PBEsol run on tetragonal PbTiO3 (No. 99) finished: theoretical bandgap energy = 1.70 eV
HSEsol run on TlPbBr3 (Cmcm) finished: theoretical bandgap energy = 3.04 eV